pristine AlAs(001) c(4×4)β, reaction Ga(CH3)3(g) → Ga(CH3)2* + CH3* (dissociative adsorption) at the two atoms of one dimer (bare As and bare As), middle dimer in its block, cell area 1.28 nm² / r²SCAN+rVV10 / transition-state interatomic distance of the Ga–As bond made in the reaction: 4.12 angstrom / transition-state interatomic distance of the C–As bond made in the reaction: 2.27 angstrom / transition-state interatomic distance of the Ga–C bond broken in the reaction: 2.40 angstrom / lower bound on the magnitude of the imaginary frequency at the transition state: 220 cm-1